First-principles data

| Crystal | Space group | measured | Method | Result |
|---|---|---|---|---|
| Cs4CdBi2 | R-3m | - | DFT-r2SCAN | net magnetization 0.00 Bohr magnetons per atom |
| Rb$_{2}$ZrTe$_{3}$ | P2$_{1}$/c, No. 14 | - | DFT-r2SCAN | volume 39.8 Å³/atom |
| Au5Pd4Sm | P4/m, no. 83 | - | DFT-r2SCAN | volume 17.4 Å³/atom |
| AgCuO | Cmme, No. 67 | - | r2SCAN+U | net magnetization 0.00 Bohr magnetons per atom |
| CuAg$_{2}$Au$_{3}$ | P4/mmm, No. 123 | - | DFT-r2SCAN | ΔH$_{f}$ -0.07 eV/atom |
| CuCd3AlTe5 | C2221 | - | HSE06 with spin-orbit coupling | calculated bandgap 1.48 eV |
| TaV$_{3}$O$_{6}$ | R3, No. 146 | - | r2SCAN+U | maximum local magnetic moment 2.07 μB; magnetisation μ$_{0M}$ 0.22 T; FM stabilisation energy against the most favourable competing order -107.3 meV per magnetic atom |
| BaMgPb | P4/nmm | - | DFT-r2SCAN | crystal density 5.99 g/cm³; decomposition energy ΔE$_{d}$ (compound minus competing phases) -89 meV/atom; cohesive energy 2.83 eV/atom; electronic DOS g(E$_{F}$) 0.08 per eV per atom |
| Hf3MoC4 | Cmmm | - | DFT-r2SCAN | shear modulus G 202 GPa; Young's modulus E 485 GPa |
| Al$_{2}$TiV$_{2}$O$_{10}$ | P$\bar{1}$, No. 2 | - | r2SCAN+U | calculated bandgap 3.43 eV |
| barium perrhenate | P31m, No. 157 | BaRe2O8 (phase not stated): density = 5.91 g/cm³ | DFT-r2SCAN | crystal density 5.87 g/cm³; decomposition energy ΔE$_{d}$ (compound minus competing phases) -192 meV/atom; cohesive energy 5.83 eV/atom |
| Hf$_{4}$CN$_{3}$ | I4/mmm, No. 139 | - | DFT-r2SCAN | net magnetization 0.00 Bohr magnetons per atom |